Calculated properties

1. orthorhombic Ba₂NiPtGe₆ [#38]: DFT-LDA (remark: doubtful: it includes the strain energy of another functional's geometry) ΔE_mix vs. I4mm BaNiGe₃ and I4mm BaPtGe₃ -1.260 meV per atom